Calculated properties

Compound & Symmetry & Theory & Calculated bandgap [eV] & measured \\
\hline
PbGa2Br8 & C2/m & HSE06 & 4.0 & - \\
Hg$_2$CrO$_4$ & No. 227 & r2SCAN+U & 0.0 & - \\
wurtzite CdS & - & r2SCAN & 1.6 & band gap 2.4 eV (295 K) \\
RbCu2I3 & Cmcm & HSE06 & 3.5 & - \\
TiSnSe$_3$ & No. 62 & HSE06 & 0.6 & - \\
Cr$_2$(SO$_4$)$_3$ & No. 148 & r2SCAN & 2.9 & - \\
MgAl$_2$H$_8$ & No. 3 & HSE06 & 3.4 & - \\
Li$_{13}$Cr$_5$O$_{18}$ & No. 43 & r2SCAN+U+rVV10 & 0.5 & - \\
Na2PbO3 & C2/m & HSE06 & 2.6 & - \\
cinnabar (HgS) & - & HSE06 & 2.2 & band gap 2.1 eV (red HgS) \\
NaCl$_3$ & No. 63 & HSE06 & 4.1 & - \\
ZnIn$_2$SnN$_4$ & No. 6 & HSE06 & 0.2 & - \\
RuPS & No. 14 & HSE06 & 1.2 & - \\
Ni3Hg2S2 & R-3m & r2SCAN & 0.0 & - \\
CsAu$_2$As & No. 62 & HSE06 & 1.6 & - \\
K3Mg2PbBi3 & P2/c & HSE06 & 0.4 & - \\
Cs$_2$H$_{17}$ & No. 25 & GW (G₀W₀@HSE06) & 6.0 & - \\
Na4Li(SO4)2F & I-4 & HSE06 & 7.2 & - \\
MgZrF6 & Fm-3m & HSE06 & 9.2 & - \\
LaHg2F7 & Immm & HSE06 & 3.3 & - \\
TiB$_4$O$_8$ & No. 121 & HSE06 & 5.5 & - \\
NaBa2VO4(O2) & I4/mcm & HSE06 & 3.6 & - \\
Rb$_2$P$_3$ & No. 69 & DD-r2SCANH with spin-orbit coupling & 2.0 & - \\
Cu6TaNbS8 & F-43m & HSE06 & 2.7 & - \\
K3FeO5 & I4/mcm & r2SCAN+U & 1.0 & - \\
AcPdSb & F-43m & r2SCAN & 0.4 & - \\
GdAu$_4$Zn$_2$ & No. 139 & r2SCAN & 0.0 & - \\
NaReN$_2$ & No. 194 & HSE06 & 0.7 & - \\
K$_2$Zr(BO$_3$)$_2$ & No. 166 & HSE06 & 5.3 & - \\
IrTeI & No. 156 & HSE06 & 1.4 & - \\
RhAsS & No. 216 & HSE06 & 0.0 & RhAsS (phase not stated): band gap 1.2 eV \\
B$_5$PSe$_2$S$_2$ & No. 156 & r2SCAN & 1.8 & - \\